## RhCa2 (No. 140)
GGA-PBEsol results
ΔE_f: -0.30 eV atom⁻¹

## AlAuTi (No. 187)
HSE results
remark: doubtful: it includes the strain energy of another functional's geometry
ΔE_f: -0.48 eV atom⁻¹

## ZnRhIrTa (No. 119)
PET-OMat-S (machine-learned potential) results
ΔE_f: -0.58 eV atom⁻¹

## Ni4Pt3Co2 (No. 12)
r²SCAN results
ΔE_f: -0.11 eV atom⁻¹